Computed values

compound	symmetry	system	functional	remark	result
adsorbed cyclo[CH2CH2CH2CH2CH2] on the Al-terminated θ-CuAl2(001) surface	-	-	optB88-vdW//rev-vdW-DF2	the same calculation in rev-vdW-DF2 missed its lab check on binding energies	harmonic free energy of adsorption at 10 Pa (200 °C) 0.64 eV; harmonic free energy of adsorption at 10 Pa (300 °C) 0.86 eV; harmonic free energy of adsorption at 10 Pa (400 °C) 1.08 eV
gaseous [MoCl5]2	-	-	ωB97M-V//PBE0-D3(BJ)	a ground state's spin is unsure	energy of the broken-symmetry singlet relative to the triplet 0.5 kJ/mol
MoO2Cl2/Si0.5Ge0.5(100)-p(2×2), bare surface, buckled dimers	-	molecularly adsorbed at 0.82 per nm²	RPBE-D3//r2SCAN+rVV10	the same calculation in r2SCAN+rVV10 missed its lab check; one random arrangement of the alloy; at best metastable, as a reacted form is lower in r2SCAN+rVV10	adsorption energy (negative if bound) -1.65 eV
isolated slab with 3 metal-atom layers built from bulk ferroelectric Pca21 Hf0.5Zr0.5O2 in the (111) orientation	-	polar along c, Hf and Zr ordered in alternate layers, after adsorption of 4 H2O on each face of the 45 Å² cell	one-shot HSE06 on r2SCAN+rVV10 orbitals and geometries	not checked against measurements	energy of the crystal that it was cut from relative to the bulk monoclinic (P21/c) phase 66.1 meV per cation
bare Cu(111)	-	surface Cu atom (bonded to 9 Cu, and to F of the adsorbate; level with the adsorbate-free surface's top heavy atom; one of 7 alike) beside reacted BrF3 (split into Br (on Cu) and 3 × F (on Cu)), coverage 1.14 per nm²	r2SCAN+rVV10	other products may be lower	shortest bond length Cu-Cu 2.44 Å; longest bond length Cu-Cu 2.58 Å; bond length Cu-F (to the adsorbate) 2.08 Å
quartz (silicon dioxide)	P3_221	boron interstitial defect, charge +3, C2 symmetry, local vibrational mode: the 2nd highest of 4, in a phonon gap	r2SCAN meta-GGA	its lab check passed, but had no case like this	harmonic wavenumber 962 cm-1; harmonic wavenumber (¹⁰B in place of ¹¹B at the defect's B) 971 cm-1
hfac loss from BOC(CF3)(CHC(CF3)(O))* to give B* and hfac* on Ir(211)	-	hfac: hexafluoroacetylacetonate	harmonic transition-state theory on rev-vdW-DF2	this method missed its lab check on barriers	log10 of the forward rate constant in s⁻¹ (200 °C) 2.2; log10 of the forward rate constant in s⁻¹ (300 °C) 4.1; log10 of the forward rate constant in s⁻¹ (400 °C) 5.4; log10 of the backward rate constant in s⁻¹ (300 °C, per site at unit coverages) 6.7
hydroxylated monoclinic HfO2(-111) surface (2.3 terminal OH/nm², 2.3 bridging OH/nm²)	-	Hf atom (in HfI3; bonded to 3 I, and to 3 O of the surface) of reacted HfI4 (split into HfI3 (on Hf and O) and I (on Hf)), adsorbate coverage of 0.76 per nm²	r2SCAN ΔSCF on r2SCAN+rVV10 geometries	its lab check passed, but had no case like this; its calibration, in a metal, may not carry over; other products may be lower; less sure for a transition metal in a compound	core-level Hf 4f7/2 binding energy (from the vacuum level of the adsorbate-free surface, calibrated to one measured line) 21.87 eV